{"compound": "La3Al2O7", "space_group": "I4/mmm", "method": "r2SCAN", "average Bader volume of La [Å^3]": 18.1, "average Bader volume of Al [Å^3]": 3.1, "average Bader volume of O [Å^3]": 11.9}
{"compound": "LaUCd2Sb2O2", "space_group": "P4mm", "method": "r2SCAN", "average Bader volume of La [Å^3]": 20.7, "average Bader volume of U [Å^3]": 21.7, "average Bader volume of Cd [Å^3]": 20.7, "average Bader volume of Sb [Å^3]": 34.7, "average Bader volume of O [Å^3]": 13.5}